Within r2SCAN, La4PdIn (F-43m) is found to have a number of electrons in occupied 5d states per La atom of 2.2, a centroid of the occupied La 5d PDOS (E$_F$ = 0) of -1.31 eV, a number of electrons in occupied 4f states per La atom of 0.1, a centroid of the occupied La 4f PDOS (E$_F$ = 0) of -1.26 eV, a number of electrons in occupied 4d states per Pd atom of 9.1 and a centroid of the occupied Pd 4d PDOS (E$_F$ = 0) of -3.65 eV. Within r2SCAN, AlMnV$_6$ (No. 200) is found to have a number of electrons in occupied 3d states per V atom of 4.0, a centroid of the occupied V 3d PDOS (E$_F$ = 0) of -1.55 eV, a number of electrons in occupied 3d states per Mn atom of 5.7, a centroid of the occupied Mn 3d PDOS (E$_F$ = 0) of -2.50 eV, a number of electrons in occupied 3p states per Al atom of 2.6 and a centroid of the occupied Al 3p PDOS (E$_F$ = 0) of -2.81 eV. alpha-CuH$_4$P$_2$O$_4$ was studied in r2SCAN+rVV10, where its number of electrons in occupied 2p states per O atom equals 5.0 and its occupied O 2p band center relative to the valence band maximum equals -3.47 eV. VOBrCl (No. 5) was studied in r2SCAN+U+rVV10, where its number of electrons in occupied 3p states per Cl atom equals 5.4 and its occupied Cl 3p band center relative to the valence band maximum equals -2.38 eV. Within r2SCAN, GaCu$_4$Th$_2$Si$_3$ (No. 115) is found to have a number of electrons in occupied 4s states per Ga atom of 1.2, a centroid of the occupied Ga 4s PDOS (E$_F$ = 0) of -6.74 eV, a number of electrons in occupied 4p states per Ga atom of 2.3, a centroid of the occupied Ga 4p PDOS (E$_F$ = 0) of -3.47 eV, a number of electrons in occupied 3p states per Si atom of 3.1 and a centroid of the occupied Si 3p PDOS (E$_F$ = 0) of -3.35 eV. AuIrTi (No. 63) was studied in r2SCAN, where its number of electrons in occupied 3d states per Ti atom equals 2.8, its centroid of the occupied Ti 3d PDOS (E$_F$ = 0) equals -2.51 eV, its number of electrons in occupied 5d states per Ir atom equals 8.0, its centroid of the occupied Ir 5d PDOS (E$_F$ = 0) equals -3.20 eV, its number of electrons in occupied 5d states per Au atom equals 9.7 and its centroid of the occupied Au 5d PDOS (E$_F$ = 0) equals -4.96 eV. Within r2SCAN+rVV10, BiY$_3$Tl$_4$Te$_8$ (No. 166) is found to have a number of electrons in occupied 6p states per Bi atom of 2.5, a number of electrons in occupied 5s states per Te atom of 1.7, an occupied Te 5s band center relative to the valence band maximum of -11.20 eV, a number of electrons in occupied 5p states per Te atom of 4.5 and an occupied Te 5p band center relative to the valence band maximum of -2.65 eV. Within r2SCAN, RuVGe (No. 164) is found to have a number of electrons in occupied 3d states per V atom of 3.9, a centroid of the occupied V 3d PDOS (E$_F$ = 0) of -2.12 eV, a number of electrons in occupied 4d states per Ru atom of 7.5, a centroid of the occupied Ru 4d PDOS (E$_F$ = 0) of -3.04 eV, a number of electrons in occupied 4s states per Ge atom of 1.3 and a centroid of the occupied Ge 4s PDOS (E$_F$ = 0) of -10.18 eV.